1. AlCl3 on clean anatase TiO2(101), coverage 0.86 × 10¹⁴ cm⁻², molecular state: RPA@PBEsol//r2SCAN+rVV10 (remark: not checked against measurements; counts from the monomer, though the vapour can be largely dimers) electronic adsorption energy ΔE<sub>ads</sub>, exothermic negative -2.42 eV
2. gas-phase dissociative ionization e⁻ + GaH2(SMe) → GaH2 + SMe⁺ + 2 e⁻: r2SCAN-D4//ωB97X-D3(BJ) (remark: not checked against measurements) 0 K thermochemical threshold energy 12.54 eV
3. a-InGaZnO (In:Ga:Zn = 4:2:3), Ga atom (bonded to 4 O at 1.83 to 1.90 Å) (the higher in coupling of 2 such), defect-free, melt-quenched sample 3: r2SCAN with semicore states (remark: such values missed their lab check; a learned potential made the glass; the sign means little, as η is near 1) ⁷¹Ga quadrupole coupling constant (C_Q) 18.6 MHz
4. CH<sub>3</sub>N(CH<sub>3</sub>)CH<sub>2</sub>CHCH<sub>2</sub> adsorbed on Al-terminated theta-CuAl<sub>2</sub>(001): optB88-vdW//rev-vdW-DF2 (remark: the same calculation in rev-vdW-DF2 missed its lab check on binding energies) harmonic Gibbs free energy of adsorption at 10 Pa and 200 °C -0.51 eV, harmonic Gibbs free energy of adsorption at 10 Pa and 300 °C -0.20 eV, harmonic Gibbs free energy of adsorption at 10 Pa and 400 °C 0.11 eV
5. the reaction HCOOH* → COOH* + H* on Mo(110): r2SCAN+rVV10//rev-vdW-DF2 (remark: the same calculation in rev-vdW-DF2 missed its lab check) energy barrier for the surface reaction from the adsorbed initial state 0.41 eV, transition-state energy relative to the gas-phase reactant -1.53 eV
6. substitutional N on the O site in amorphous Ga-Zn-O (Ga:Zn = 5:1), O site, first coordination shell in the undefected structure: 3 Ga at 1.86, 1.89, 1.98 Å: HSE (remark: a learned potential made the glass; not checked against measurements, and a related check on crystals missed; a single hole may be bound too weakly; one site in one model; may include the glass's own relaxation) donor level (+/0) below E<sub>c</sub> 1.92 eV, acceptor level (0/-) below E<sub>c</sub> 1.62 eV, donor level (+/0) above E<sub>v</sub> 1.41 eV, acceptor level (0/-) above E<sub>v</sub> 1.71 eV
7. two-atom system of uncharged Li and In in free space, lowest potential curve found, separated-atom asymptote set to zero: scalar-relativistic PBE0 (remark: not checked against measurements) pair interaction energy at an interatomic distance of 0.1 Å 9840.3 eV, pair interaction energy at an interatomic distance of 0.125 Å 6782.8 eV, pair interaction energy at an interatomic distance of 0.15 Å 4934.2 eV, pair interaction energy at an interatomic distance of 0.2 Å 2930.6 eV, pair interaction energy at an interatomic distance of 0.25 Å 1890.2 eV, pair interaction energy at an interatomic distance of 0.3 Å 1259.4 eV
8. WF6 adsorbed on Ge(100)-(2×1), with one OH and one H on each dimer, and every OH on the same side of the row, coverage 0.78 per nm², intact: r2SCAN+rVV10 deformation energy of the surface 0.31 eV, distortion energy of the adsorbate, E<sub>dist</sub>,ads 1.46 eV, interaction energy of the strained adsorbate and surface in the distortion/interaction analysis -2.69 eV, non-local dispersion part of the adsorption energy -0.35 eV
9. (111)-oriented CoSi<sub>2</sub> with a bare surface ending in the atomic planes Si, Co, Si, Mo atom (bonded to 2 O and 2 Cl, and to 3 Co and 2 Si of the surface) of intact adsorbed MoO2Cl2, surface coverage 0.91 nm⁻²: r2SCAN ΔSCF on r2SCAN+rVV10 geometries (remark: its lab check passed, but had no case like this; partly dissociated, with a bond stretched by over 18%; its calibration, in a metal, may not carry over; less sure for a transition metal in a compound) binding energy of the Mo 3d5/2 photoemission line (zero at the Fermi level, calibrated using one measured line) 228.58 eV
10. β-Ga<sub>2</sub>O<sub>3</sub>, V<sub>O</sub>, O site type: 3 × Ga at mean 1.91 Å, spin polarization 1 μB at q = +1 and 0 μB at q = 0, metastable minimum used for q = 0: HSE (remark: one charge is never the lowest (negative U); from an extrapolated curve; such barriers missed their lab check, and real ones can be far lower) classical activation energy for electron capture at charge +1, from the CC diagram 0.02 eV
11. a 6-atom Ir cluster on TiN(111), with a full layer of O in the places of the next N, and H on one O in three, lowest form found, unreacted with the surface: r2SCAN+rVV10 (remark: this method missed its lab check; a larger cell may hold a lower, longer shape; rests on an intact structure that is metastable against reacting with the surface; an idealized termination) island binding energy per atom with respect to well-separated adatoms (> 0 if bound) 3.19 eV, energy per atom relative to the bulk metal 3.01 eV, E<sub>bind</sub> per atom, free-atom reference (positive = stable) 4.56 eV, dissociation energy into adsorbed 4-atom and 2-atom clusters 4.80 eV, dissociation energy into adsorbed 3-atom and 3-atom clusters 4.86 eV
12. gas-phase reaction B(nBu)Cl2 → BHCl2 + C4H8, C4H8: 1-butene: CCSD(T)//PBE0-D3(BJ) (remark: not checked against measurements) enthalpy of reaction at 298 K 131.7 kJ/mol
13. amorphous InGaZnO<sub>4</sub> with an amorphous HfO<sub>2</sub> overlayer, Ga atom (bonded to 5 O at 1.84 to 2.03 Å; 1.0 Å into the amorphous InGaZnO4 from the interface) in a stack: r2SCAN ΔSCF on HSE06 geometries (remark: atoms' shifts narrowly missed their lab check; one small model of the interface) E<sub>B</sub> − ⟨E<sub>B</sub>⟩ for Ga 2p (average taken inside the amorphous InGaZnO<sub>4</sub>) -0.55 eV
14. P-substituted 4H-SiC (P63mc, 2.08% of C atoms replaced, dopant density 1.0×10²¹ cm⁻³), dopants: neutral and periodic, site: hexagonal, neighbors: 4 Si, lattice: undoped r2SCAN, site symmetry: 3m, SOC: off: TASK on r2SCAN geometries (remark: not checked against measurements; another form is close in energy, and other methods may prefer it) Fermi level relative to the conduction band minimum of the undoped host at the same electron concentration with a jellium background 0.382 eV
15. the aqueous cleavage of the Ga-P bond of Ga(OH)2(H2O)-PH2 (a cluster model of GaP) by H3PO4, 3 further explicit waters, etchant at 1 mol/L, a path on which the metal first binds the new group: r2SCAN-D4/SMD//B3LYP-D4 (remark: this method missed its lab check; the change with temperature is unreliable; the metal has fewer neighbors than in many solids, so may react far more easily than its film; the metal may hold too few waters; ωB97M-V's barriers on metals are below measured ones) log10 of the per-bond transition state theory rate in s⁻¹ at 80 °C in 1 M etchant 4.5, log10 of the per-bond transition state theory rate in s⁻¹ at 160 °C in 1 M etchant 6.0
16. the reaction CH3NH2* → CH3* + NH2* on Cu(111): r2SCAN+rVV10//rev-vdW-DF2 (remark: not checked against measurements) ΔE<sub>rxn</sub> (species adsorbed separately) 0.40 eV